Simulation summary

## tetragonal CuCr$_{2}$Se$_{4}$ (I4$_{1}$/amd, tetragonal), Al at the Cu position, 1/4 substitution
MS2 results
density of states N(E) averaged over approximately E$_{F}$ ± 0.4 eV: 0.214 states/eV per atom
spin polarization near the Fermi level: 54.65 %
total spin moment per cell: 22.41 Bohr magnetons
highest spin moment of any atom: 2.916 Bohr magnetons

## trigonal Al$_{2}$NP (P3m1, trigonal), C at the N position (site 1 of 3), 1/9 substitution
LDA results
substitution energy E$_{sub}$: 3.09 eV